{"compound": "MnCuSb", "space_group": "I4̄m2", "system": "Ge_Sb center, 1 in 8", "method": "DFT (PBEsol)", "energy of substitution [eV]": 0.1}
{"compound": "AlGa₂InO₆", "space_group": "R3", "system": "Si_Ga center (site 2 of 2), 1 in 8", "method": "RPBE", "remark": "doubtful: it includes the strain energy of another functional's geometry", "energy of substitution [eV]": -0.5}
{"compound": "SnGe₃", "space_group": "Pmn2₁", "system": "Al_Sn center (site 1 of 2), 1 in 8", "method": "SevenNet-l3i5 (machine-learned potential)", "energy of substitution [eV]": 0.0}
{"compound": "SnMoS₄", "space_group": "P6̄m2", "system": "Bi_Sn center, 1 in 4", "method": "r²SCAN+D3(BJ)", "energy of substitution [eV]": 1.6}
{"compound": "Zn4TeS3", "space_group": "P-43m", "system": "Sb substituting for Te, 1 in 4", "method": "PET-OMat-S (machine-learned potential)", "energy of substitution [eV]": 1.7}
{"compound": "SiGe", "space_group": "P3m1", "system": "Sb_Si center (site 3 of 6), 1 in 18", "method": "DFT-LDA", "energy of substitution [eV]": 0.9}
{"compound": "molybdenite (MoS₂)", "space_group": "P6₃/mmc", "system": "W_Mo center, 1 in 8", "method": "DFT (PBE)", "remark": "doubtful: it includes the strain energy of another functional's geometry", "energy of substitution [eV]": 0.2}
{"compound": "Hf₅S₆Se₄", "space_group": "P3m1", "system": "Bi_Hf center (site 4 of 5), 1 in 15", "method": "PET-OMat-S+D3(BJ) (machine-learned potential)", "energy of substitution [eV]": 4.7}
{"compound": "OsSe₂", "space_group": "Pa3̄", "system": "Bi_Se center, 1 in 16", "method": "r2SCAN meta-GGA", "remark": "doubtful: it includes the strain energy of another functional's geometry", "energy of substitution [eV]": 2.3}
{"compound": "SnSSe", "space_group": "P2/m", "system": "Te_Se center, 1 in 8", "method": "r²SCAN+D3(BJ)", "energy of substitution [eV]": 0.6}
{"compound": "Al₃InZn₂O₈", "space_group": "Cm", "system": "Cu_Zn center (site 2 of 2), 1 in 4", "method": "DFT (PBE)", "energy of substitution [eV]": 2.5}
{"compound": "InGa3Al2N6", "space_group": "Cm", "system": "O substituting for N (site 1 of 6), 1 in 12", "method": "SevenNet-0+D3(BJ) (machine-learned potential)", "energy of substitution [eV]": -1.9}